First-principles data

The reaction Al(dmae)3* → Al vacancy + Al(dmae)3(g) (dmae = 2-dimethylaminoethoxide) at a top Al atom (originally bonded to 3 O and 3 F) on fluorinated alpha-Al₂O₃(0001), 15.3 F/nm² (1.37 nm² slab cell) was studied in rev-vdW-DF2//r2SCAN+rVV10 (remark: not checked against measurements; a state may be metastable; crowded by its periodic images), where its E_des(etch product) equals 2.66 eV.
Within r2SCAN on HSE06 geometries, Sn-site Ag in rutile SnO₂ (P4₂/mnm, no. 136) (charge 0, spin 1/2, about C2h symmetry, nucleus: Sn with 6 O at 2.02 to 2.07 Å, 3.74 Å from the atom with the most spin, mean of 2 alike) (remark: the isotropic part lacks core polarization) is found to have an isotropic component of the tin-119 hyperfine tensor of 67.6 MHz and an axial component b of the tin-119 hyperfine tensor (A∥ = A_iso + 2b) of -4.12 MHz.
Within optB88-vdW//rev-vdW-DF2, HCOOH* dissociation to HCOO* + H* on Cl/Ru(0001) with 5.9 Cl atoms/nm² (slab cell with a surface area of 1.02 nm²) (remark: not checked against measurements) is found to have a surface reaction energy ΔE, each adsorbate in its own cell of -0.65 eV.
Within r2SCAN+rVV10, the etch reaction HfF4(s) + 4 NH3(g) → Hf(NH2)4(g) + 4 HF(g) of bulk HfF4 (C2/c) is found to have an overall reaction energy per atom removed of 7.77 eV.
Al on Zr's site next to La on Zr's site in HfZrO4 (Pc) (polar orthorhombic phase, Hf and Zr in alternate (001) planes, charge -1, spin 1/2, about C1 symmetry, nucleus: Al with 4 O at 1.82 to 1.87 Å, part of the defect, 2.82 Å from the atom with the most spin) was studied in DD-PBE0 on HSE06 geometries (remark: this charge is never the stable one; the isotropic part lacks core polarization), where its ²⁷Al isotropic hyperfine coupling constant equals -11.2 MHz and its ²⁷Al anisotropic hyperfine constant b (A∥ = a + 2b) equals 0.80 MHz.
Within rev-vdW-DF2, the reaction RhF6* → RhF5* + F* on Rh(111) precovered with 5.0 C2H5 per nm² (1.01 nm² cell) is found to have a Rh-F bond length in the transition state (breaking bond) of 3.28 angstrom, a rigid-slab imaginary frequency at the first-order saddle point, given as a positive number of 21 cm⁻¹, a net atomic Bader charges summed over the adsorbate in the transition state of -1.91 e and a ZPE difference between transition state and initial state of -0.04 eV.
Within PBEsol on HSE06 geometries, Mo on Ge's site in rutile GeO2 (P42/mnm) (charge 0, spin 1, about D2h symmetry, nucleus: Ge with 6 O at 1.88 to 1.90 Å, 3.45 Å from the atom with the most spin, mean of 4 alike) (remark: the isotropic part lacks core polarization) is found to have an isotropic ⁷³Ge hyperfine constant of -7.34 MHz and a uniaxial part (A∥ − A_iso)/2 of the Ge-73 hyperfine tensor of -0.19 MHz.
The etch step (*N)2(*NH)Ge(NH2) + HCl(g) → (*N)2(*NH)GeCl + NH3(g) (HCl replacing NH2; Ge in place of the reacting Si atom) on β-Si3N4(0001) with 6.0 NH2 and 6.0 NH per nm² (1.50 nm² cell) was studied in rev-vdW-DF2//r2SCAN+rVV10 (remark: not checked against measurements), where its ΔE_rxn with reactants and products at infinite separation equals -0.65 eV, its energy of the adsorbed products relative to the separated reactants equals -0.90 eV and its energy required to desorb the volatile reaction product equals 0.25 eV.